Formula & Symmetry & System & Method & Remark & Result \\
\hline
gaseous NiCl2(OH2) & - & name: aquadichloronickel & G0W0@ωB97X-D3(BJ)//ωB97X-D3(BJ) & not checked against measurements & IE of occupied level 13, numbered from the top with degenerate levels merged 13.4 eV; IE of occupied level 14, numbered from the top with degenerate levels merged 13.9 eV; IE of occupied level 15, numbered from the top with degenerate levels merged 13.9 eV; IE of occupied level 16, numbered from the top with degenerate levels merged 13.9 eV; IE of occupied level 17, numbered from the top with degenerate levels merged 14.6 eV; IE of occupied level 18, numbered from the top with degenerate levels merged 15.1 eV \\
interstitial H near the interface of Al2SiO5 on GaN(0001) & - & 5.1 Å into the GaN from interface 2, the N face, (000-1), of GaN against Al2SiO5, bonded to 1 N at charge +1, bonded to 3 Ga at charge -1 & DFT-r2SCAN & one site in one model; a metastable level in HSE06; the same calculation in HSE06 missed its lab check & ε(0/-1) − E_VBM, GaN 1.45 eV \\
fluorinated bixbyite In2O3(111), with 3.4 F per nm² & - & ligand transfer F* + Al(CH3)3 → CH3* + AlF(CH3)2, which hands CH3 to a top In atom (originally bonded to 3 O and 3 F; already with 1 CH3 in place of as many F), 1.78 nm² cell & r2SCAN+rVV10 & this method missed its lab check on barriers; a higher saddle may lie on the way; other bonds change too; the barrier may be largely the molecule's release from another site; the reagent may bind far more strongly at the surface's O & Ea from the adsorbed state 1.32 eV; overall barrier including desorption (largest rise from any state to a later one) 2.57 eV \\
NbB2 & P6/mmm & H trapped at a vacancy of B & r2SCAN+rVV10 on rescaled r2SCAN geometries & not checked against measurements; the real crystal is probably full of vacancies, unlike this ideal one & common logarithm of the vacancy content per matrix atom that puts half of the H in H–vacancy complexes at 100 °C -21.9; common logarithm of the vacancy content per matrix atom that puts half of the H in H–vacancy complexes at 400 °C -12.5; common logarithm of the vacancy content per matrix atom that puts half of the H in H–vacancy complexes at 800 °C -8.1 \\
splitting of surface-bound CH3CH2I into surface-bound CH2CH2I and one hydrogen adatom on ruthenium (0001) precovered with methylcyclopentadienyl at an areal density of 1.9 nm⁻² & - & supercell area of 1.59 nm² & harmonic transition-state theory on rev-vdW-DF2 & this method missed its lab check on clean surfaces' barriers; the saddle is mainly another motion than the bond's breaking; further bonds break past the saddle & log10(k1/s⁻¹), forward step, T = 200 °C 12.9; log10(k1/s⁻¹), forward step, T = 300 °C 12.8; log10(k1/s⁻¹), forward step, T = 400 °C 12.8 \\
interstitial fluorine near the interface between amorphous Al2O3 and the underlying amorphous InGaZnO4 & - & 0.2 Å into the amorphous Al2O3 from interface 1, bonded to 2 Al at charge +1, bonded to 3 Al at charge -1, Fermi level at the VBM of amorphous InGaZnO4, against F2 molecules & DFT-HSE06 & one site in one model; not checked against measurements & E^f (q = -1) -0.05 eV \\
Sc3OsC4 & Immm & - & r2SCAN + spin-orbit coupling & not checked against measurements; the lattice has imaginary phonons at 295 K in one or more functionals & areal ballistic conductance for transport normal to the (001) plane 0.178 ×10¹⁵ S/m²; areal ballistic conductance for transport normal to the (100) plane 0.299 ×10¹⁵ S/m²; areal ballistic conductance for transport normal to the (010) plane 0.614 ×10¹⁵ S/m²; areal ballistic conductance for transport normal to the (110) plane 0.444 ×10¹⁵ S/m²; areal ballistic conductance for transport normal to the (101) plane 0.296 ×10¹⁵ S/m²; areal ballistic conductance for transport normal to the (011) plane 0.582 ×10¹⁵ S/m² \\
Ge(100)-(2×1), with one Cl on each dimer atom & - & etch step (*Ge)GeCl3 + Br(g) → *Ge• + GeBrCl3(g) (Br• breaking the last Ge-Ge back bond; once the site has reacted with 2 Cl2), 1.28 nm² cell & rev-vdW-DF2//r2SCAN+rVV10 & not checked against measurements; includes the strain of a crowded layer; without the halogen atom's spin-orbit coupling & adsorption energy before reaction (negative if bound) -0.36 eV; reaction energy at infinite separation of both reactants and products -2.66 eV; reaction energy with products still adsorbed, relative to the separated reactants -2.98 eV \\
polar o-Hf0.5Zr0.5O2 with 3.12% of the cations replaced by Be and 1.56% of the O sites left vacant as compensation & - & in-plane cell vectors of the polar phase's (111) plane scaled by -2% biaxial strain, own orientation of lowest energy, one special quasi-random Zr16Hf15BeO63 cell & HSE06 on r2SCAN+rVV10 geometries & not checked against measurements & top of the occupied states relative to that of the polar orthorhombic Pca2_1 film, anion-aligned 0.00 eV; conduction-band-minimum shift from the polar Pca21 film's value, anion-aligned 0.00 eV \\
TaN & P-6m2 & interstitial Ar, Ar takes a site of N and pushes that atom out, under 1 bar of Ar, if no compound forms & r2SCAN+rVV10 on rescaled r2SCAN geometries & not checked against measurements; the small cell strains the interstitial, raising its energy; a lower, broken-up form of the interstitial isn't counted & log₁₀ ceq (dissolved Ar atoms per host atom, T = 100 °C) -236.9; log₁₀ ceq (dissolved Ar atoms per host atom, T = 400 °C) -134.4; log₁₀ ceq (dissolved Ar atoms per host atom, T = 800 °C) -86.9 \\
conversion of the ring species cyclo[C(CH3)CH2CH2CH2CH2]* to cyclo[C(CH3)CH2CH2CH2CH]* with release of H* onto Ir(100) & - & - & harmonic transition-state theory on optB88-vdW//rev-vdW-DF2 & the same calculation in rev-vdW-DF2 missed its lab check on barriers & log10(k1/s⁻¹), forward step, T = 200 °C 10.2; log10(k1/s⁻¹), forward step, T = 300 °C 10.6; log10(k1/s⁻¹), forward step, T = 400 °C 11.0; base-10 logarithm of the per-site reverse rate constant in s⁻¹ at 300 °C and unit coverages 4.3 \\
(10-10) α-quartz SiO2 bearing 7.6 vicinal OH groups per nm² & - & etch step (*O)3SiF + HF(g) → (*O)2SiF2 + *OH (HF breaking the Si-O back bond), cell area 1.31 nm² & HSE06-D3(BJ)//r2SCAN+rVV10 with a ωB97M-V cluster correction & not checked against measurements & reactant adsorption energy (negative if bound) -0.66 eV; energy change on forming the product from the separated reactants -0.33 eV \\
gold (Au) & - & migration of the Ga_Au–Va_Au pair, path: the lowest for long-range travel & DFT-r2SCAN & a rival form or path lies close; the same calculation in PBEsol missed its lab check & migration volume (positive if pressure raises the barrier) 2.2 Å^3; strain derivative of the migration barrier for biaxial strain in the (111) plane (tensile positive), minimum over orientations -33 meV/%; biaxial strain sensitivity of the activation energy for migration, (111) plane, tension positive, signed maximum over orientations 24 meV/%; (∂Em/∂ε)_min over orientations, uniaxial stress along [100], tension positive -30 meV/%; upper limit over orientations of the slope of hopping barrier versus tensile strain, uniaxial loading along [100] 13 meV/% \\
the reaction Hf(CH3NCH2)(N(CH3)2)2(Cp)* → Hf(N(CH3)2)2(Cp)* + CH3NCH2* on Hf/N-terminated HfN(100) & - & - & harmonic transition-state theory on optB88-vdW//rev-vdW-DF2 & the same calculation in rev-vdW-DF2 missed its lab check on barriers; only an estimate, as no saddle converged & log10(k1/s⁻¹), forward step, T = 200 °C 1.5; log10(k1/s⁻¹), forward step, T = 300 °C 3.3; log10(k1/s⁻¹), forward step, T = 400 °C 4.6; base-10 logarithm of the per-site reverse rate constant in s⁻¹ at 300 °C and unit coverages 2.8 \\
monoclinic hafnium(IV) oxide & - & pair made of a Mg substitutional on Hf and a Ti substitutional on Hf, charge -2, atom: Ti with 7 O at 1.80 to 2.37 Å, part of the defect & HSE06 ΔSCF on r2SCAN geometries & such values missed their lab check, which had only other elements & Ti 2p core-level shift with respect to Ti_Hf in the 0 charge state -0.65 eV \\
amorphous 2:1:2 indium-gallium-zinc oxide & - & In atom (bonded to 6 O; 3.58 Å from the defect) at interstitial H (charge -1; as a hydroxyl; nearest metals In at 2.6 Å, In at 2.6 Å, Zn at 2.8 Å, In at 2.9 Å and Zn at 3.1 Å) & DFT-r2SCAN & not checked against measurements; a learned potential made the glass; it may ionize in a larger cell; metals trap two of the electrons, and in HSE06 such forms are almost never as stable as charge +1; without the cell's charged background, about 0.2 eV higher per unit of positive charge; with the core hole its sign may differ & In 1s binding energy shift in the initial-state approximation, relative to the In mean in the pristine film 0.06 eV; In 1s binding energy shift without final-state effects, relative to the same atom in the absence of the defect 0.15 eV \\